First-principles data

| Formula | Space group | System | Theory | Remark | Result |
|---|---|---|---|---|---|
| VAg3F8 | C222, no. 21 | neutral vacant Ag site (2-fold site), 36 atoms per supercell, pure elements as reference | DFT-PBEsol | - | E_f 0.38 eV |
| HfTiAuN | Cmcm | (001) surface, 6.4 Å film | DFT-r2SCAN | - | E_surf 1.87 J m-2 |
| manganese distannide | I4/mcm, no. 140 | Ru-on-Mn substitution, doped with 12.5% ruthenium | DFT-PBEsol | - | average DOS within approximately ±0.4 eV of the Fermi level 0.593 states/eV per atom; DOS spin polarization near E_F -24.06 %; net spin magnetisation per cell 15.12 μB; largest on-site spin moment 2.704 μB |
| Sc6O | P-31m, no. 162 | neutral vacant O site, in the scandium-rich limit, using a cell of 28 atoms | DFT-r2SCAN | - | E_f 0.01 eV |
| Ag2Ba4N(010) surface | P2_1/m, no. 11 | film thickness 3.8 Å | optB88-vdW | doubtful: the cells may differ in a second way, such as a distortion that only some of them made, so their differences needn't come from the stated change | work function Φ 2.37 eV |
| 4H-CrBaO3 | - | - | DFT-r2SCAN | not the ground state | average DOS within approximately ±0.4 eV of the Fermi level 0.422 states/eV per atom; DOS spin polarization near E_F 100 %; largest on-site spin moment 1.865 μB |
| Nb3Ta8 | C2/m, no. 12 | - | DFT-PBEsol | - | atomic volume 17.6 Å³/atom |
| SbAs2Se6(110) surface | C2/c, no. 15 | film thickness 15.8 Å | HSEsol | - | theoretical E_g 0.00 eV |
| RhRuLaAs2 | I-4m2, no. 119 | neutral Ru self-interstitial, 25 atoms per supercell, pure elements as reference | DFT-r2SCAN | - | E_f 1.90 eV |
| Hf3Zr2S2Se8 | Cm | sheet, 1 layer | DFT (LDA) | - | E_vac − E_VBM 5.96 eV |
| FeRbS2(001) surface | C2/c, no. 15 | film thickness 9.5 Å | DFT (LDA) | - | electron affinity χ 4.61 eV |
| AuKRbSb | P2_1/m, no. 11 | neutral vacant K site, 32 atoms/cell | DFT-r2SCAN | - | average outward displacement of the defect's nearest neighbors -0.034 Å; displacement d_max of the most displaced host atom 0.718 Å |